Calculated properties

ScSe$_{2}$(001) (C2/m), 5.2 Å film; LDA; valence band maximum below the vacuum level 5.44 eV
AlGeP(11-20) (P3m1), 7.8 Å film; HSE06; valence band maximum below the vacuum level 5.45 eV
Cs2MoOF5, (100) film, about 10 Å thick ({110} on the underlying cubic axes); PBEsol; valence band maximum below the vacuum level 4.25 eV
ZrPd2O6 (P-31m), (11-20) surface, 10.2 Å film; HISS; valence band maximum below the vacuum level 8.44 eV